Computed values

Q: What does PBEsol on HSE06 geometries give for copper replacing zinc complexed with sodium replacing zinc in ZnO (charge 0, spin 1, about Cs symmetry, nucleus: Zn with 4 O at 1.95 to 2.04 Å, 3.23 Å from the atom with the most spin, mean of 2 alike)?
A: The ⁶⁷Zn quadrupolar coupling constant C_Q is 10.3 MHz and the atomic spin population (Voronoi partitioning) is 0.010 electrons.